First-principles data

Compound; Theory; Remark; Metal–substrate work of adhesion W_a (not exceeding 2σ_metal) [J/m²]; expt.
Sb(0001) in contact with C(110) (diamond structure); r2SCAN+rVV10; this method failed its lab check; 0.48; Sb on C (diamond): work of adhesion 0.18 J/m² (liquid metal, contact angle)
Zn(0001) in contact with TaSi2(11−21) (C40 type); r2SCAN+rVV10; -; 1.42; -
Bi(0001) in contact with TiSi2(001) (C54 structure); r2SCAN+rVV10; -; 0.74; -
Sr(111) on B-ended HfB2(0001) (aluminium diboride structure); r2SCAN+rVV10; -; 0.97; -
Au(111) in contact with Ni2B(112) (CuAl2 type); r2SCAN+rVV10; -; 2.90; -
Zn(0001) in contact with NbSi2(11−21) (C40 type); r2SCAN+rVV10; -; 1.48; -
Sb(0001) in contact with TaSi2(0001) (C40 type); r2SCAN+rVV10; -; 0.48; -
Pb(001) in contact with B-terminated Mo2B(001) (CuAl2 type); r2SCAN+rVV10; -; 1.07; -